DFT results

In3AlGa2N6 (No. 157)
functional: r2SCAN
volume per atom: 13.3 Å^3/atom

WC-type NbN, uniaxial strain ∥ [1-100]: +3%, transverse dimensions constant
functional: PET-MAD-S 1.6 (machine-learned potential)
remark: without LO-TO splitting
highest-frequency Γ mode without LO–TO splitting: 512 cm⁻¹

zinc blende GaSb (No. 216), +1% biaxial strain parallel to (001)
functional: r2SCAN
volume per atom: 29.0 Å^3/atom

PdNiGeSi (Pmn21), +4.5% biaxial strain in the (001) plane
functional: PET-OMAD-S (machine-learned potential)
volume per atom: 14.4 Å^3/atom